Crystal	System	Method	Remark	Location of the 5th of 5 maxima in the O K-edge absorption cross-section [eV]
a-Ga$_{2}$O$_{3}$	O atom (neighbours Ga at 1.77 Å (which has 4 O), Ga at 1.78 Å (4 O); 1.89 Å from the defect) at an O vacancy (charge +2; the missing O was bonded to 3 Ga; nearest metals Ga at 2.4 Å, Ga at 2.7 Å, Ga at 2.8 Å, Ga at 3.0 Å and Ga at 3.0 Å), 1 eV smearing, energy calibration from the experimental ZnO peak position	r²SCAN with half a core hole	such values missed their lab check; a learned potential made the glass	545.4
In-Zn-O in the amorphous phase (In:Zn at. ratio 1:5)	O atom (neighbours Zn at 1.93 Å (which has 4 O), Zn at 2.04 Å (4 O), Zn at 2.07 Å (4 O), In at 2.18 Å (5 O)), quenched structure 3, no defects, broadening of 1 eV, energy axis shifted so the ZnO peak matches experiment	LAK with a full core hole on r²SCAN geometries	such values missed their lab check; a learned potential made the glass	546.0
amorphous mixed oxide of indium, gallium and zinc in the atomic proportions 2:1:1	O atom (neighbours Ga at 1.91 Å (which has 4 O), Zn at 1.96 Å (4 O), In at 2.24 Å (6 O), In at 2.33 Å (6 O); 2.3 Å from the defect) at an O vacancy (charge +2; the missing O was bonded to 1 In and 2 Ga; nearest metals In at 2.0 Å, Ga at 2.6 Å, Ga at 2.7 Å, Zn at 3.1 Å and Zn at 3.3 Å), 1 eV smearing, energy calibration from the experimental ZnO peak position	r²SCAN with half a core hole	such values missed their lab check; a learned potential made the glass	545.5
In-Zn-O in the amorphous phase (In:Zn at. ratio 1:2)	O atom (neighbours In at 2.04 Å (which has 5 O), Zn at 2.06 Å (5 O), Zn at 2.12 Å (4 O), In at 2.13 Å (5 O)), quenched structure 2, no defects, broadening of 1 eV, energy axis shifted so the ZnO peak matches experiment	r²SCAN with a full core hole	such values missed their lab check; a learned potential made the glass	545.9